Calculated properties

Al-site Zn near the a-Al2O3/a-In3GaZn2O8 interface, site in the amorphous Al2O3 film, 2.3 Å off interface 2, CN = 4 (O) by TASK (remark: one site in one model; one charge is only metastable; the glass itself may hold the carrier; the same calculation in HSE06 missed its lab check) → E(0/-1) − EV, with EV of amorphous In3GaZn2O8 -0.28 eV
Si on Hf's site near the interface of amorphous HfO2 on amorphous In3GaZn2O8, 2.5 Å into the amorphous HfO2 from interface 1, at a site bonded to 8 O by HISS (remark: one site in one model; a metastable level in HSE06; not converged with the cell's size; the same calculation in HSE06 missed its lab check) → E(+1/0) − EV, with EV of amorphous In3GaZn2O8 1.07 eV